Simulation summary

| Formula | Space group | System | Theory | Remark | Result |
|---|---|---|---|---|---|
| SiO2-on-silicon system with (001) substrate orientation | - | N on Si's site with added H (charge 0; 3.5 Å into the Si from the interface; nearest its centre are H at 1.1 Å, N at 1.1 Å and Si at 2.1 Å) in a stack | PBEsol on HSE06 geometries | atoms' shifts narrowly missed their lab check; one small model of the interface | defect-induced Si 2p BE shift in the initial-state approximation (one atom, 3.6 Å from the defect center) 0.13 eV; defect-induced Si 2p BE shift in the initial-state approximation (one atom, 3.7 Å from the defect center) -0.12 eV; initial-state ΔBE(Si 2p) due to the defect (single atom, 3rd highest ΔBE of 3 site types 3.8 Å from defect center) -0.09 eV; initial-state Si 2p core-level shift (CLS) in binding energy due to the defect for a single atom at 3.8 Å from its centre (2nd highest in value of 3 inequivalent sites there) 0.05 eV; defect-induced ΔEB(Si 2p) (initial state, one atom 3.8 Å from the defect center, highest of 3 distinct values there) 0.11 eV; defect-induced O 1s BE shift in the initial-state approximation (one atom, 3.8 Å from the defect center) -0.13 eV |
| wurtzite BeO | P63mc | H on O's site, charge -1, H relaxed off the site, like an interstitial beside a vacancy, no free-carrier scattering, 1e20 defects/cm³ | PBEsol (partly with r2SCAN force constants) + T-matrix and Boltzmann transport | the same calculation in r2SCAN missed its lab check on dopants that give free carriers; the defect's scattering is probably a little low | mode-averaged phonon-defect scattering rate at 3 THz with only the interatomic force constants (IFCs) perturbed 1.9 ns⁻¹; mode-averaged phonon-defect scattering rate at 4 THz with only the interatomic force constants (IFCs) perturbed 7.6 ns⁻¹; mode-averaged phonon-defect scattering rate at 6 THz with only the interatomic force constants (IFCs) perturbed 84 ns⁻¹; mode-averaged phonon-defect scattering rate at 8 THz with only the interatomic force constants (IFCs) perturbed 180 ns⁻¹; mode-averaged phonon-defect scattering rate at 12 THz with only the interatomic force constants (IFCs) perturbed 150 ns⁻¹; mode-averaged phonon-defect scattering rate at 16 THz with only the interatomic force constants (IFCs) perturbed 140 ns⁻¹ |
| B-doped wurtzite Al0.67Sc0.33N with B on 16.7% of cation sites | - | (0001) thin film under -1% biaxial strain, one quasirandom Al24Sc16B8N48 supercell | r2SCAN+rVV10 | not checked against measurements | κ⊥ (static, perpendicular to c, fixed strain) 11.03; static k value along c at fixed strain 15.86 |
| reaction Ir(EtCp)(chd)* → Ir(EtCp)* + chd* on Ir(211) | - | chd: 1,3-cyclohexadiene | rev-vdW-DF2 | this method puts whole depositions too far uphill | reaction energy for separately adsorbed reactants and products -1.54 eV |
| cubic tantalum | Im-3m, no. 229 | free-standing [111] NW (diameter 1.24 nm), 19 atoms/cell, 300 K, I ∥ wire axis | r2SCAN | not checked against measurements; magnetic here, unlike the bulk, perhaps spuriously; functionals differ widely on its moments | G_ball (ΔEF = -0.2 eV) 11.3 G₀; G_ball (ΔEF = -0.1 eV) 10.9 G₀; G_ball (ΔEF = +0.1 eV) 11.3 G₀; G_ball (ΔEF = +0.2 eV) 10.5 G₀ |
| oxidation of the Ge-H bond in the SiGe cluster model Ge(GeH3)2(SiH3)-H by aqueous peracetic acid | - | microsolvated by 3 additional waters, 1 mol/L etchant, concerted oxidation | ωB97M-V/C-PCM//B3LYP-D4 | this method missed its lab check | Gibbs free energy of the reactant complex relative to the separated reactants at 25 °C 39.7 kJ/mol; ΔGPC relative to isolated reactants (T = 25 °C) -313.1 kJ/mol |
| 2×1-reconstructed clean Si(001) | - | reaction Ge2H6(g) → Ge2H5* + H* (dissociative adsorption) at the two atoms of one dimer (bare Si and bare Si), surface supercell of 2.36 nm² | transition-state theory on HSE06-D3(BJ)//r2SCAN+rVV10 | r2SCAN+rVV10 missed its lab check on barriers | log10 of the rate in s⁻¹ per unoccupied site for gas-phase reactant at 1 Torr crossing the barrier at 600 °C 4.1; log10 of the rate in s⁻¹ per unoccupied site for gas-phase reactant at 1 Torr crossing the barrier at 800 °C 3.6; log10 of the rate in s⁻¹ per unoccupied site for gas-phase reactant at 1 Torr crossing the barrier at 1000 °C 3.3; log10 of the rate constant in s⁻¹ from the adsorbed state at 400 °C 9.6; log10 of the rate constant in s⁻¹ from the adsorbed state at 600 °C 10.1; log10 of the rate constant in s⁻¹ from the adsorbed state at 800 °C 10.5 |
| the gas-phase reaction Si(CH3)2(N(CH3)2)2 + cyclo[CH2SiH2CH2SiH2] → Si(CH3)2(N(CH3)2)(CH2SiH2CH2SiH2N(CH3)2) | - | second reactant: a molecular model of a carbosilane ring of two Si; surface modeled: a low-k organosilicate | PW6B95-D3(BJ)//ωB97X-D3(BJ) | not checked against measurements | 298 K reaction enthalpy -79.5 kJ/mol |